{"formula": "cubic Zn2ZrSc(110) surface", "sg": "Fm-3m", "case": "4.7 Å slab", "xc": "r2SCAN", "surface energy [J/m²]": 1.46}
{"formula": "trigonal In2CaGe2(11-20) surface", "sg": "P-3m1", "case": "6.6 Å slab", "xc": "PBEsol", "surface energy [J/m²]": 0.74}
{"formula": "monoclinic Pd3Ta(100) surface", "sg": "P2_1/m", "case": "9.5 Å slab", "xc": "HISS", "remark": "doubtful: it includes the strain energy of another functional's geometry", "surface energy [J/m²]": 2.02}
{"formula": "Ba5Mg", "sg": "P4/mmm", "case": "(110) surface, 12.3 Å film", "xc": "HISS", "remark": "doubtful: it includes the strain energy of another functional's geometry", "surface energy [J/m²]": 0.31}
{"formula": "Pt3Ni7", "sg": "C2/m", "case": "(110) surface, 14.0 Å film", "xc": "MEAM (force field)", "surface energy [J/m²]": 1.98}
{"formula": "Ga6Sn", "sg": "P4/nbm", "case": "(101) surface, 11.8 Å film", "xc": "HSE06", "remark": "doubtful: it includes the strain energy of another functional's geometry", "surface energy [J/m²]": 0.47}
{"formula": "orthorhombic CdBeSe2(100) surface", "sg": "Pmn2_1", "case": "7.8 Å slab", "xc": "r2SCAN+SOC", "remark": "doubtful: it includes the strain energy of another functional's geometry", "surface energy [J/m²]": 0.33}
{"formula": "monoclinic HgCd3SeTe3(010) surface", "sg": "Cm", "case": "6.8 Å slab", "xc": "HSE06", "surface energy [J/m²]": 0.23}
{"formula": "monoclinic TlNa2As(010) surface", "sg": "P2_1/m", "case": "9.1 Å slab", "xc": "HSE06", "surface energy [J/m²]": 0.37}
{"formula": "trigonal AuPdSb2(10-10) surface", "sg": "P-3m1", "case": "3.7 Å slab", "xc": "MS-B86bl", "remark": "doubtful: it includes the strain energy of another functional's geometry", "surface energy [J/m²]": 0.38}
{"formula": "MgCd2Se3", "sg": "Imm2", "case": "(010) surface, 6.4 Å film", "xc": "PBEsol", "surface energy [J/m²]": 0.38}
{"formula": "tetragonal PtRh5(110) surface", "sg": "P4/mmm", "case": "5.7 Å slab", "xc": "MS0", "remark": "doubtful: it includes the strain energy of another functional's geometry", "surface energy [J/m²]": 2.68}
{"formula": "trigonal TlMgO6I(11-20) surface", "sg": "P312", "case": "10.4 Å slab", "xc": "r2SCAN", "surface energy [J/m²]": 1.29}
{"formula": "tetragonal ZnPtSr(100) surface", "sg": "P4/nmm", "case": "4.3 Å slab", "xc": "PET-MAD-S 1.6 (machine-learned potential)", "surface energy [J/m²]": 0.79}
{"formula": "hexagonal CaAs(10-10) surface", "sg": "P-62m", "case": "18.0 Å slab", "xc": "BEEF-vdW", "remark": "doubtful: it includes the strain energy of another functional's geometry", "surface energy [J/m²]": 0.92}
{"formula": "CaLa4Zn5", "sg": "P4/mmm", "case": "(110) surface, 5.2 Å film", "xc": "r2SCAN", "surface energy [J/m²]": 0.86}
{"formula": "monoclinic CuAuF6(110) surface", "sg": "P2_1/c", "case": "8.6 Å slab", "xc": "r2SCAN", "surface energy [J/m²]": 0.52}
{"formula": "hexagonal SnCa3(10-11) surface", "sg": "P6_3/m", "case": "12.4 Å slab", "xc": "PET-OMat-S (machine-learned potential)", "surface energy [J/m²]": 0.68}
{"formula": "tetragonal NiMoTi2(110) surface", "sg": "P4/mmm", "case": "4.4 Å slab", "xc": "PBEsol", "surface energy [J/m²]": 2.29}
{"formula": "tetragonal Sc3BC3(110) surface", "sg": "P4/mmm", "case": "9.3 Å slab", "xc": "SevenNet-l3i5 (machine-learned potential)", "surface energy [J/m²]": 1.10}
{"formula": "monoclinic KRbSb2S4(100) surface", "sg": "C2", "case": "15.2 Å slab", "xc": "AM05", "remark": "doubtful: it includes the strain energy of another functional's geometry", "surface energy [J/m²]": 0.23}
{"formula": "CaMgCu", "sg": "P4/nmm", "case": "(100) surface, 4.2 Å film", "xc": "r2SCAN", "surface energy [J/m²]": 0.72}
{"formula": "cubic ZnLa2Mg(110) surface", "sg": "Fm-3m", "case": "8.0 Å slab", "xc": "r2SCAN", "surface energy [J/m²]": 0.78}
{"formula": "orthorhombic SrAs(100) surface", "sg": "Immm", "case": "11.4 Å slab", "xc": "PBEsol", "surface energy [J/m²]": 0.68}